Computed values

According to DFT (PBEsol), a (010)-oriented Mg<sub>2</sub>Zn<sub>3</sub>S<sub>4</sub>Se surface (Cm, No. 8) (3.9 Å thin film) has a surface energy of 0.4 J/m2.
At the MS-B86bl level, Cu<sub>Ga</sub> in GaAl<sub>5</sub> (P-6m2, No. 187) (site fraction 1/4) (remark: doubtful) shows a density of states within about 0.4 eV of the Fermi level of 0.355 states/eV per atom.